compound, space group, theory, result, observed
spinel CuRh2S4, #227, HSEsol, a 9.706 Å, a = 9.72 Å (spinel)
Be4Si2O7(OH)2, Cmc21, DFT-LDA, calculated electronic band gap 6.0 eV, -